Task: estimate the DFT-r2SCAN result for SrCa3Si8 (No. 21) (-2.4% uniaxial strain along [010]) (remark: doubtful).
Answer: energy relative to the unstrained cell 5.421 meV/atom

Task: estimate the MACE-MPA-0 (machine-learned potential) result for tetragonal PbTiO3 (P4mm) (+1% biaxial strain in the (110) plane).
Answer: energy relative to the unstrained cell 1.487 meV/atom and mean in-plane stress, positive in tension 1.631 GPa

Q: What does PET-MAD-S 1.6+D3(BJ) (machine-learned potential) give for an ultrathin sheet of SnGeS4 (-2% uniaxial strain in its plane, at right angles to a shortest lattice vector)?
A: The energy relative to the unstrained cell is 3.441 meV/atom and the uniaxial stress, positive in tension is -1.539 N/m.

Task: estimate the SevenNet-l3i5+D3(BJ) (machine-learned potential) result for Ga4TeSe2S (No. 156) (+1% uniaxial strain along [11-20], other dimensions held).
Answer: energy relative to the unstrained cell 0.492 meV/atom and uniaxial stress, positive in tension 0.614 GPa

Q: What does SevenNet-0 (machine-learned potential) give for RuCo2NiSi8 (R3m) (-4.5% uniaxial strain along [11-20], other dimensions held)?
A: The energy relative to the unstrained cell is 15.70 meV/atom and the uniaxial stress, positive in tension is -8.569 GPa.

Q: What does BLYP give for Cd4ZnSeS4 (Cm) (-2.4% uniaxial strain along [010])?
A: The energy relative to the unstrained cell is 2.659 meV/atom and the uniaxial stress, positive in tension is -1.366 GPa.

Q: What does PBE+D3 give for zinc oxide (+1.5% uniaxial strain along [11-20])?
A: The energy relative to the unstrained cell is 1.030 meV/atom and the uniaxial stress, positive in tension is 1.712 GPa.

Task: estimate the PET-OMat-S (machine-learned potential) result for Zn2SSe (P3m1) (-0.75% uniaxial strain along [0001]).
Answer: energy relative to the unstrained cell 0.445 meV/atom and uniaxial stress, positive in tension -0.829 GPa

Task: estimate the PET-OMAD-S+D3(BJ) (machine-learned potential) result for TiGe3O8 (No. 12) (+1% biaxial strain in the (010) plane).
Answer: energy relative to the unstrained cell 2.178 meV/atom and mean in-plane stress, positive in tension 3.555 GPa

Task: estimate the GFN1-xTB (tight binding) result for SiGe9 (Imm2) (-1% biaxial strain in the (100) plane).
Answer: energy relative to the unstrained cell 1.962 meV/atom and mean in-plane stress, positive in tension -1.270 GPa

Q: What does DFT-PBE give for vacancy-ordered double perovskite Cs2PdI6 (+2% uniaxial strain along [110])?
A: The energy relative to the unstrained cell is 0.482 meV/atom and the uniaxial stress, positive in tension is 0.166 GPa.

Q: What does DFT-PBEsol give for niobium arsenide (No. 109) (+2% biaxial strain in the (001) plane, other dimensions held)?
A: The energy relative to the unstrained cell is 17.85 meV/atom and the mean in-plane stress, positive in tension is 8.179 GPa.

Q: What does DFT-r2SCAN give for InAlO3 (P63/mmc) (+2% biaxial strain in the (10-10) plane)?
A: The energy relative to the unstrained cell is 8.559 meV/atom and the mean in-plane stress, positive in tension is 6.212 GPa.

Task: estimate the MACE-MPA-0 (machine-learned potential) result for Pb5SSe4 (No. 139) (-0.75% biaxial strain in the (110) plane).
Answer: energy relative to the unstrained cell 1.191 meV/atom and mean in-plane stress, positive in tension -0.876 GPa

Q: What does DFT-PBE give for beta-beryllium oxide (+1% biaxial strain in the (001) plane)?
A: The energy relative to the unstrained cell is 1.787 meV/atom and the mean in-plane stress, positive in tension is 3.942 GPa.

Q: What does PET-OMat-S (machine-learned potential) give for Ti3CN2 (No. 11) (-3% biaxial strain in the (001) plane, other dimensions held)?
A: The energy relative to the unstrained cell is 37.22 meV/atom and the mean in-plane stress, positive in tension is -21.62 GPa.

Task: estimate the DFT-r2SCAN result for chalcopyrite cadmium germanium phosphide (No. 122) (-0.75% uniaxial strain along [100]).
Answer: energy relative to the unstrained cell 0.305 meV/atom and uniaxial stress, positive in tension -0.554 GPa

Q: What does DFT-PBEsol give for Ba3In2O6 (No. 139) (-0.8% biaxial strain in the (100) plane)?
A: The energy relative to the unstrained cell is 0.928 meV/atom and the mean in-plane stress, positive in tension is -0.986 GPa.

Task: estimate the DFT-r2SCAN result for In3Ga2P2As3 (R3m) (+0.5% biaxial strain in the (0001) plane).
Answer: energy relative to the unstrained cell 0.521 meV/atom and mean in-plane stress, positive in tension 0.672 GPa

Q: What does GFN1-xTB (tight binding) give for Ti3V3C2N4 (C2/m) (+1.2% biaxial strain in the (001) plane)?
A: The energy relative to the unstrained cell is 3.681 meV/atom and the mean in-plane stress, positive in tension is 4.870 GPa.

Q: What does rev-vdW-DF2 give for Ge2SbAlTe5 (No. 156) (-2% biaxial strain in the (0001) plane)?
A: The energy relative to the unstrained cell is 6.326 meV/atom and the mean in-plane stress, positive in tension is -1.831 GPa.

Q: What does SevenNet-0 (machine-learned potential) give for MnFeNi (No. 8) (+1.5% uniaxial strain along [010])?
A: The energy relative to the unstrained cell is 2.031 meV/atom and the uniaxial stress, positive in tension is 3.810 GPa.

Q: What does PET-OMat-S (machine-learned potential) give for TiVSi2 (No. 47) (+2.4% shear strain between [100] and [010])?
A: The energy relative to the unstrained cell is 4.097 meV/atom and the shear stress is 4.020 GPa.

Q: What does SevenNet-l3i5 (machine-learned potential) give for HfNbO4 (No. 115) (-3.6% uniaxial strain along [110])?
A: The energy relative to the unstrained cell is 13.47 meV/atom and the uniaxial stress, positive in tension is -10.27 GPa.

Q: What does PBE+D4 give for alpha-quartz SiO2 (P3221) (+2% biaxial strain in the (0001) plane)?
A: The energy relative to the unstrained cell is 2.718 meV/atom and the mean in-plane stress, positive in tension is 1.683 GPa.

Task: estimate the PET-OMAD-S+D3(BJ) (machine-learned potential) result for LiSbO2 (No. 51) (+1% biaxial strain in the (001) plane) (remark: doubtful: it relaxed to a cell whose proportions differ from the given one's by over 8%).
Answer: energy relative to the unstrained cell 0.369 meV/atom and mean in-plane stress, positive in tension 0.915 GPa

Task: estimate the rev-vdW-DF2 result for 1T-platinum disulfide (No. 164) (-3.6% biaxial strain in the (0001) plane).
Answer: energy relative to the unstrained cell 30.80 meV/atom and mean in-plane stress, positive in tension -7.224 GPa

Q: What does DFT-PBEsol give for an ultrathin sheet of PtAsF (+3% uniaxial strain in its plane, at right angles to a shortest lattice vector, other dimensions held)?
A: The energy relative to the unstrained cell is 4.246 meV/atom and the uniaxial stress, positive in tension is 1.506 N/m.

Task: estimate the revPBE+D3(BJ) result for AuCuSn2 (No. 164) (+1.5% uniaxial strain along [1-100], other dimensions held).
Answer: energy relative to the unstrained cell 1.460 meV/atom and uniaxial stress, positive in tension 1.677 GPa

Task: estimate the optB88-vdW result for InGaPAs (Pm) (-1.2% biaxial strain in the (100) plane).
Answer: energy relative to the unstrained cell 2.150 meV/atom and mean in-plane stress, positive in tension -1.144 GPa

Q: What does MACE-MPA-0 (machine-learned potential) give for NiMn (No. 166) (-1.5% biaxial strain in the (0001) plane)?
A: The energy relative to the unstrained cell is 3.151 meV/atom and the mean in-plane stress, positive in tension is -3.161 GPa.

Q: What does PET-MAD-S 1.6 (machine-learned potential) give for titanium nitride (+2.4% biaxial strain in the (111) plane, other dimensions held)?
A: The energy relative to the unstrained cell is 18.72 meV/atom and the mean in-plane stress, positive in tension is 12.61 GPa.